Calculated properties

Task: estimate the r2SCAN+rVV10//rev-vdW-DF2 result for CH3CH* → CH2CH* + H* on Mo(111) (remark: the same calculation in rev-vdW-DF2 missed its lab check).
Answer: energy barrier for the surface reaction from the adsorbed initial state 0.18 eV

Task: estimate the rev-vdW-DF2 result for the dissociation of adsorbed HCOOH to adsorbed HCO and OH on the Ru(0001) surface with CO preadsorbed at a coverage of 9.8 nm⁻² (1.02 nm² cell) (remark: this method missed its lab check on clean surfaces' barriers; the barrier may be too high, as the path starts above the reactants' lowest state).
Answer: energy barrier for the surface reaction from the adsorbed initial state 1.08 eV, reverse activation barrier from the separately adsorbed products 1.08 eV and transition-state energy relative to that on the clean surface, both referenced to the gas phase 0.46 eV

Task: estimate the rev-vdW-DF2 result for the reaction cyclo[C(CH2CH3)CH2CH2CHCH]* → EtCpH* + H* on Ir(111) (EtCpH: 1-ethylcyclopentadiene) (remark: this method missed its lab check).
Answer: energy barrier for the surface reaction from the adsorbed initial state 0.31 eV

Task: estimate the RPBE//rev-vdW-DF2 result for the reaction CHCHC* → CCHC* + H* on Rh(111).
Answer: energy barrier for the surface reaction from the adsorbed initial state 0.81 eV